Computed values

When Si-O bond breaking on silicon (modeled by the cluster SiH(SiH3)2-OH) by an aqueous H3PO4 etchant (3 additional explicit water molecules, 1 M etchant, direct pathway without adduct formation) is calculated with ωB97M-V/SMD//B3LYP-D4 (remark: this method missed its lab check), the gas-phase electronic component of the free-energy barrier at 25 °C is -50.1 kJ mol⁻¹, the continuum solvation contribution to ΔG‡ at 25 °C is 49.7 kJ mol⁻¹, the zero-point component ΔE_ZPE of the Gibbs activation energy at 25 °C is 2.2 kJ mol⁻¹, the ΔH_therm contribution to ΔG‡(25 °C) is -1.9 kJ mol⁻¹ and the entropy term (-TΔS) of the free energy barrier at 25 °C is 58.2 kJ mol⁻¹. We ran optB88-vdW//rev-vdW-DF2 on the decomposition of surface-bound CHOH to surface-bound COH and hydrogen adatom on Rh(211) (remark: the same calculation in rev-vdW-DF2 missed its lab check; no saddle, as the path falls straight to the products) and found that its forward barrier on the proposed reaction coordinate, measured from the adsorbed reactant is 0.53 eV. We ran r²SCAN ΔSCF on an In atom (with a share of the trapped electrons; neighbours O at 2.12, 2.24, 2.31, 2.33 and 2.33 Å; nearest metal Zn at 2.84 Å; 2.01 Å from the defect) at an O vacancy (charge 0; the missing O was bonded to 3 In and 1 Zn; nearest metals In at 2.0 Å, In at 2.0 Å, In at 2.7 Å, Zn at 2.7 Å and Zn at 2.9 Å) in amorphous InZnO_x (In/Zn = 1/3) (remark: not checked against measurements; a learned potential made the glass; it may ionize in a larger cell) and found that its core-electron binding energy shift ΔCEBE of In 3d from the In mean in the defect-free film is -0.44 eV. When half-Heusler MgPtSb ((110) single crystal, in-plane transport perpendicular to [1-10], fully diffuse surface scattering (p = 0)) is calculated with r²SCAN + a Boltzmann size-effect model (remark: not checked against measurements; its bulk resistivity comes from a calculation that missed its lab check), the thin-film resistivity at 295 K and 5 nm thickness is 20.5 uOhm cm, the thin-film resistivity at 295 K and 10 nm thickness is 16.4 uOhm cm and the thin-film resistivity at 295 K and 20 nm thickness is 14.1 uOhm cm. We ran transition-state theory on optB88-vdW//r²SCAN+rVV10 on bis(ethylcyclopentadienyl)ruthenium adsorbed on a full inhibitor layer of butylphosphonic acid (bound by BuPO3H2 → PC4H10O3* + ½ H2; 5.6 per nm²), less one molecule per cell, on clean TiN(100) (supercell area 1.78 nm², p_gas = 10 Pa) (remark: not checked against measurements; with estimated vibrations) and found that its log10 of the equilibrium fractional coverage of the molecular (non-dissociated) precursor state at 250 °C, ignoring its reactions is -7.5. When the step along [1-11] on the (110) surface of Ta [Im-3m] (unreconstructed, one layer high, from the vicinal (3 2 -1) surface with terraces 6.7 Å wide) is calculated with LDA on rescaled PBEsol geometries (remark: such dipoles came out smaller than the few measured ones), the dipole moment per step-edge period μ_step (positive for a work function decrease) is 0.302 D. We ran r²SCAN+rVV10//rev-vdW-DF2 on the reaction MoO2I* → MoOI* + O* on Si-terminated tetragonal MoSi2(112) (remark: this method puts whole depositions too far uphill; the surface itself rearranges) and found that its ΔEr (each adsorbed species calculated separately) is -0.10 eV. We ran optB88-vdW//rev-vdW-DF2 on CH2 on EtCp-precovered Ru(0001) (1.9 EtCp/nm²) (in-plane cell area 1.59 nm²) (remark: the same calculation in rev-vdW-DF2 missed its lab check on clean surfaces; the clean surface's cell may differ in width) and found that its weakening of adsorption relative to the clean surface (positive if weaker) is 0.09 eV. We ran r²SCAN+rVV10 on RuCp2 adsorbed on fluorinated monoclinic HfO2(-111), with 18.3 F per nm² (coverage 0.76 per nm², intact) (remark: the surface is metastable, as it has a lower form) and found that its adsorbate net charge from Bader analysis is 0.06 e and its adsorption-induced vacuum level shift is -0.33 eV. When Pt on Mg's site in MgO [Fm-3m] (in its lowest form at each charge) is calculated with HSE06 (remark: not checked against measurements), the relaxation volume in charge state +1 with the Fermi level at the valence band maximum is 5.0 Å3 and the ΔV_rel (q = +1, EF = EC) is 15.3 Å3. When the Ni adatom on Si-terminated fluorite NiSi2(311) (bulk-truncated surface, most stable termination) is calculated with r²SCAN + transition-state theory with r²SCAN vibrations (remark: this method missed its lab check on pure metals' adatoms; its lowest form is Ni on Si's site plus Si adatom; a lower path may exist; a lower form of the defect may exist; this ideal face wouldn't be stable in equilibrium), the log10 D of the defect itself, not weighted by its concentration, in cm²/s at 300 °C across [0-11] is -16.8. When the reactant adduct of the vapor-phase abstraction step RuOF4 + H → RuOF3 + HF (doublet spin state) is calculated with PW6B95-D3(BJ)//ωB97X-D3(BJ) (remark: not checked against measurements), the relative enthalpy ΔH at 298 K (isolated reactants taken as zero) is 0.3 kJ mol⁻¹. We ran r²SCAN on an isolated Ru atom dissolved in a-SiOC (9% C, no H) (charge state +1, ground-state site in each structural model, averaged over models) (remark: the glass is a bond-switching model) and found that its Bader charge of Ru is 0.31 e and its spin moment of the whole cell (N↑ − N↓) is 1.7 Bohr magnetons. We ran HSE06 on a Mn-for-Ga substitution (MnGa) in monoclinic InGaZnO4 [P2/m] (ordered cation distribution, stable (not metastable) configuration for each charge state) (remark: the supercell may bias an open shell's anisotropy; not checked against measurements) and found that its ΔE^f (q = -1, EF = Ev, hydrostatic, ΔV/V0 = -1.5%) is 80 meV, its ΔE^f (q = -1, EF = Ev, hydrostatic, ΔV/V0 = +1.5%) is -82 meV, its ΔE_form (-2% biaxial strain, (001) plane, q = -1, EF at VBM) is 248 meV, its formation energy relative to the unstrained crystal at -1% strain under [100] uniaxial stress, charge -1, Fermi energy at the valence band edge is 14 meV and its formation energy relative to the unstrained crystal at +1% strain under [100] uniaxial stress, charge -1, Fermi energy at the valence band edge is -15 meV. When the etch step *Al + *NH2 + HF(g) + HF(g) → *Al-F + HF(g) + NH3(g) (HF turning NH2 into NH3, with a second HF as the proton's relay) on AlN(0001) (top-layer Al sites: 75% Al-NH2, 25% Al-NH3) (simulation cell of 1.00 nm²) is calculated with rev-vdW-DF2//r²SCAN+rVV10 (remark: not checked against measurements; a higher saddle may lie on the way; the polar slab has an unscreened field; the saddle covers only a later part of the step; the saddle covers only part of the step), the reverse activation energy relative to the adsorbed products is 0.63 eV. When Mo at an interstitial site (Mo_i) in ferroelectric LiNbO3 is calculated with r²SCAN with HSE06 band edges (remark: a lower state may be missing; an unsure finite-size correction; a charge may not be stable; the guest may have taken a host atom's site), the ZPL energy for hole capture by the +5 charge state is 2.69 eV, the relaxation energy for hole capture in charge state +5 is 1.09 eV, the mean phonon energy Eph for capture of a hole by the +5 charge state is 73 meV, the lower bound to the Huang-Rhys S factor for hole capture at a centre in charge state +5 is 14.8, the classical hole capture barrier (q = +5) is 0.59 eV and the free-to-bound emission linewidth at 300 K (hole capture in charge state +5) is 0.71 eV. We ran CCSD(T)//ωB97X-D3(BJ) on gaseous GaH (name: gallium monohydride) and found that its IE_v is 8.51 eV. We ran LAK on r²SCAN geometries on an O atom (bonded to 3 In and 1 Zn at 1.86 to 2.33 Å) in amorphous In-Ga-Zn-O (In:Ga:Zn = 5:1:3) (quenched, defect-free, sample ID 3) (remark: such values missed their lab check; a learned potential made the glass; the sign means little, as η is near 1) and found that its ¹⁷O C_Q is 1.42 MHz. When FeB-type YPt (r²SCAN geometry, b < c < a setting) is calculated with HSE06, the ⟨vF⟩ is 5.64 ×10⁵ m/s. We ran transition-state theory with Eckart tunneling on PW6B95-D3(BJ)//ωB97X-D3(BJ) on the gas-phase reaction Ru(C2H5)Cp(CO)2 + Si(OH)(NH2)3 → Ru(OSi(NH2)3)(C2H5)(CO)2 + CpH (second reactant: a molecular model of a silanol on nitride; surface modeled: silicon nitride) (remark: not checked against measurements; another of the model's groups binds in the highest saddle, which may lie too low; part of the path wasn't followed, so the barrier may be higher) and found that its log₁₀ of the rate coefficient in cm³ molecule⁻¹ s⁻¹ at 100 °C in the high-pressure limit is -28.7, its log₁₀ of the rate coefficient in cm³ molecule⁻¹ s⁻¹ at 200 °C in the high-pressure limit is -26.3, its log₁₀ of the rate coefficient in cm³ molecule⁻¹ s⁻¹ at 300 °C in the high-pressure limit is -24.8 and its log₁₀ of the rate coefficient in cm³ molecule⁻¹ s⁻¹ at 400 °C in the high-pressure limit is -23.6. When interstitial H next to interstitial N in 4H-SiC [P63mc] (4H polytype, charge 0, on the C site with 4 Si at 1.88 to 1.90 Å, atom: C with 1 H at 1.09 Å, 1 N at 1.41 Å and 2 Si at 1.81 Å, 1.1 Å from the defect) is calculated with r²SCAN ΔSCF (remark: such values missed their lab check; it made C-H's shift too negative), the ΔEB(C 1s) relative to the same site in the perfect lattice is 0.73 eV and the C 1s core-level binding energy shift relative to the average over C sites in the perfect crystal is 0.70 eV. We ran LAK on r²SCAN geometries on an O atom (bonded to 2 In and 1 Ga; 3.04 Å from the defect) at an O vacancy holding one H (charge +1; as H on metal; the missing O was bonded to 2 In and 1 Ga; nearest metals In at 2.0 Å, In at 2.1 Å, Ga at 3.0 Å, In at 3.3 Å and Zn at 3.3 Å) in amorphous In-Ga-Zn oxide (In:Ga:Zn = 1:2:1) (remark: such values missed their lab check; a learned potential made the glass) and found that its ¹⁷O C_Q is 4.97 MHz. We ran r²SCAN ΔSCF on an N atom (bonded to 1 Ti at 1.91 Å and 2 Hf at 1.96 to 2.07 Å; 0.1 Å from the defect's centre; 2.0 Å into the amorphous HfO2 from the electrode's outer plane) at an O vacancy (2.1 Å into the amorphous HfO2 from the electrode's outer plane) in a stack of a-HfO2/a-SiO2 between TiN(001) electrodes with 1.7 extra O atoms per nm² (remark: atoms' shifts narrowly missed their lab check; one small model of the interface; includes a wider rearrangement of the stack; atoms move off their sites) and found that its N 1s chemical shift relative to the same atom in the absence of the defect is -0.85 eV. When the gas-phase dissociative electron attachment e⁻ + CH3F → CH2F⁻ + H is calculated with B2GP-PLYP-D3(BJ)//ωB97X-D3(BJ) (remark: not checked against measurements), the thermochemical threshold at 0 K is 4.10 eV. We ran r²SCAN+rVV10 on a surface Mo atom (bonded to 10 Mo, and to N and Hf of the adsorbate; 0.2 Å above the adsorbate-free surface's top heavy atom) beside the adsorbed product of the step Hf(NMe2)4 → Hf(NMe2)3* + NMe2* on bare Mo(110) (coverage 0.89 per nm²) (remark: the product may have lower forms) and found that its minimum bond distance r_min(Mo–Mo) is 2.65 Å, its Mo-Mo bond length (max) is 3.25 Å, its bond length between surface Mo and adsorbate N is 2.26 Å and its bond length between surface Mo and adsorbate Hf is 3.49 Å. When gaseous SiMe2(OEt)2 (name: diethoxydimethylsilane) is calculated with ωB97M-V//ωB97X-D3(BJ), the energy of the optimised cation relative to the vertically ionised molecule is -0.69 eV. When the band of the skeletal bend at CH bonded to two C and Hf (mixed with the skeletal bend at Hf bonded to five C, two N and O; bend of CH bonded to two C and Hf; the higher in wavenumber of 2 such; 2 modes per cell) at the reacting site before the step O-H* + O-Hf(C5H5)(NMe2)2* → (O)2Hf(C5H5)(NMe2)* + HNMe2 (earlier: HfCp(NMe2)3 binds at O-H and loses NMe2 as HNMe2) on amorphous SiO2 slab bearing 4.1 OH per square nanometer of surface (in-plane cell area of 1.5 nm²) is calculated with r²SCAN+rVV10 (remark: such values missed their lab check in r2SCAN+rVV10; one small patch, and a learned potential made the glass), the intensity-weighted average harmonic wavenumber is 862 1/cm. We ran PBEsol on the band of the N-C stretch of CH3 bonded to N (mixed with the C-C stretch of CH3 bonded to C; 3 modes per cell) at the reacting site after the step Si-H* + Hf(NEtMe)4 → Si-Hf(NEtMe)3* + HNEtMe on H-terminated Si(111) (one H per surface Si atom) (in-plane cell area of 1.2 nm²) (remark: the product may have lower forms) and found that its ⟨d⟩ of the stretching bonds is 1.449 Å. We ran r²SCAN with semicore states on a Ga atom (bonded to 5 O at 1.83 to 2.06 Å) in amorphous In-Ga-Zn-O (In:Ga:Zn = 4:2:3) (quenched, defect-free, sample ID 3) (remark: such values missed their lab check; a learned potential made the glass) and found that its quadrupole interaction constant C_Q of the ⁷¹Ga nucleus is -20.1 MHz. We ran r²SCAN+rVV10 on Sc-doped wurtzite GaN (50% of cations replaced), dopants in full columns along [0001] (Ga24Sc24N48 supercell, zero stress) and found that its theoretical density is 4.678 g/cm^3, its effective polar phonon frequency perpendicular to c is 537 1/cm and its c-axis effective polar phonon wavenumber is 440 1/cm. We ran PBEsol on a P-for-Si substitution (PSi) in zinc-blende Ge0.5Si0.5 [F-43m] (ordered cell, defect charge +1) and found that its P–Ge interatomic distance (4 closest Ge neighbours) is 2.42 Å and its k_stretch(P–Ge) for the 4 nearest Ge atoms is 5.4 eV/Å². We ran ωB97M-V without VV10//ωB97X-D3(BJ) on gaseous Mo(CNMe) (name: (methyl isocyanide)molybdenum) (remark: not checked against measurements; a ground state's spin is unsure) and found that its mean static electronic polarisability is 16.6 Å3.